Calculated properties

Compound; Method; Remark; Cahill–Pohl κ_min at room temperature [W/m·K]; Cahill minimum lattice thermal conductivity κ_min at high temperature [W/m·K]; Longitudinal speed of sound [km/s]; S-wave velocity [km/s]
melt-quenched amorphous 84.4HfO2·9.8Nb2O5·5.8La2O3; r²SCAN+rVV10; a learned potential made the glass; 0.84; 0.92; 4.51; 2.30
melt-quenched amorphous 82.2TiO2·11.1Nb2O5·6.7PbO; r²SCAN+rVV10; a learned potential made the glass; 1.1; 1.2; 5.61; 2.98
melt-quenched amorphous Si0.94Al0.06O1.609N0.24; r²SCAN+rVV10; a learned potential made the glass; 1.2; 1.4; 6.55; 3.89
amorphous Si67P28K5 oxide; r²SCAN+rVV10; "a learned potential made the glass; the cells have voids"; 0.96; 1.1; 5.34; 3.08
melt-quenched amorphous 67.5SnO2·19.9Al2O3·12.6Ga2O3; r²SCAN+rVV10; a learned potential made the glass; 1.1; 1.3; 5.93; 3.13
melt-quenched amorphous (ZrO2)0.9(GeO2)0.05(HfO2)0.05; r²SCAN+rVV10; a learned potential made the glass; 1.1; 1.3; 5.93; 3.04
melt-quenched amorphous 81SiO2·11.9P2O5·7.1K2O; r²SCAN+rVV10; a learned potential made the glass; 0.88; 0.97; 4.72; 2.91
melt-quenched amorphous 38.2Ta2O5·27.9BaO·25TiO2·8.8Nb2O5; r²SCAN+rVV10; a learned potential made the glass; 0.74; 0.79; 4.05; 2.19
melt-quenched amorphous 43.9In2O3·40.3SiO2·15.8SnO2; r²SCAN+rVV10; a learned potential made the glass; 0.91; 1.0; 4.99; 2.55
melt-quenched amorphous (SnO2)0.889(Al2O3)0.111; r²SCAN+rVV10; a learned potential made the glass; 1.0; 1.2; 5.54; 2.85
melt-quenched amorphous B0.67Si0.33O1.09N0.383; r²SCAN+rVV10; a learned potential made the glass; 1.2; 1.4; 6.15; 3.55
amorphous C48H27B25 at 2.213 g/cm³; r²SCAN+rVV10; "a learned potential made the glass; the glass is under strong stress"; 2.0; 3.9; 11.6; 6.54